titanium molybdenum nitride TiMoN2 in C2/m, monoclinic by DFT (PBE) (remark: doubtful: it includes the strain energy of another functional's geometry) -> E_f -1.19 eV/atom
Ba3PbF8 in Pm-3m by DFT (PBE) -> E_f -3.53 eV/atom
Co2Ni2Si7Ge in Fmm2, orthorhombic by DFT (PBEsol) (remark: doubtful: it includes the strain energy of another functional's geometry) -> E_f -0.50 eV/atom
LaAuGe in P63mc by DFT (PBEsol) (remark: doubtful: it includes the strain energy of another functional's geometry) -> E_f -0.89 eV/atom
Zr2HfCN2 in P3m1, trigonal by DFT (PBEsol) -> E_f -1.67 eV/atom
MgZnGeSb2 in P-6m2, hexagonal by DFT (PBEsol) -> E_f 0.03 eV/atom
ZrNb4C2N3 in R3m, rhombohedral by WC (remark: doubtful: it includes the strain energy of another functional's geometry) -> E_f -1.09 eV/atom
Na2Mg2CS in P4mm, tetragonal by WC -> E_f -0.26 eV/atom
tantalum tungsten nitride Ta5WN6 in Cm, monoclinic by DFT (r2SCAN) -> E_f -1.12 eV/atom
intermetallic Pt5InPb in P4/mmm, tetragonal by PET-MAD-S 1.6 (machine-learned potential) -> E_f -0.27 eV/atom
intermetallic Au4InGa in C2, monoclinic by DFT (PBEsol) -> E_f -0.16 eV/atom
GeSi2 in P3m1 by rev-vdW-DF2 (remark: doubtful: it includes the strain energy of another functional's geometry) -> E_f 0.02 eV/atom
silver tin phosphide Ag3SnP7 in P21/m, monoclinic by DFT-LDA -> E_f -0.09 eV/atom
InGa2SbAs2 in P3m1, trigonal by DFT (PBE) -> E_f -0.22 eV/atom
barium yttrium ruthenate in Fm-3m, cubic by DFT (PBEsol) -> E_f -2.56 eV/atom
Ga4Te3Se in P-3m1, trigonal, P-3m1 order with 0% unlike pairs by r²SCAN+D3(BJ) -> E_f -0.46 eV/atom
intermetallic PtCu3Al8 in C222, orthorhombic by DFT (PBE) -> E_f -0.30 eV/atom
Al8P7As in Cm by DFT (r2SCAN) -> E_f -0.73 eV/atom
copper indium aluminum oxide Cu3In2AlO6 in C2/m, monoclinic by DFT-LDA -> E_f -1.67 eV/atom
FeNi in Pm-3m by DFT (PBE) -> E_f 0.08 eV/atom
Ge3N4 in I-43d by DFT (PBE) -> E_f 0.03 eV/atom; vs observed: Ge3N4 (phase not stated): formation enthalpy = -65.3 kJ/mol (298 K)
In2GaAlO6 in Cm by DFT (r2SCAN) (remark: doubtful: it includes the strain energy of another functional's geometry) -> E_f -2.18 eV/atom
SrCd2CO in P3m1, trigonal by DFT (PBEsol) -> E_f -0.27 eV/atom
tungsten molybdenum tantalum sulfide W2MoTaS8 in P3m1, trigonal by SevenNet-0 (machine-learned potential) (remark: doubtful: it includes the strain energy of another functional's geometry) -> E_f -0.90 eV/atom
Sc5SbSe2Te7 in P3m1 by DFT-LDA (remark: doubtful: it includes the strain energy of another functional's geometry) -> E_f -1.09 eV/atom
indium lithium selenide InLiSe in P4/mmm, tetragonal by optB86b-vdW (remark: doubtful: it includes the strain energy of another functional's geometry) -> E_f -0.51 eV/atom
lead zirconium hafnium oxide Pb3ZrHf2O9 in Cm, monoclinic by DFT (PBEsol) -> E_f -2.56 eV/atom
HfNbO4 in Pmmn by DFT (PBE) -> E_f -2.84 eV/atom
LaScTe3 in P3m1 by MACE-MPA-0+D3(BJ) (machine-learned potential) (remark: doubtful: it relaxed to a cell whose proportions differ from the given one's by over 8%) -> E_f -1.12 eV/atom
molybdenum cobalt germanide MoCoGe in P-62m, hexagonal by PET-OMat-S (machine-learned potential) -> E_f -0.11 eV/atom
intermetallic Zr2Zn in I4/mmm, tetragonal by DFT-LDA (remark: doubtful: it includes the strain energy of another functional's geometry) -> E_f -0.17 eV/atom
WMoPdSi3 in Amm2 by TPSS (remark: doubtful: it includes the strain energy of another functional's geometry) -> E_f -0.10 eV/atom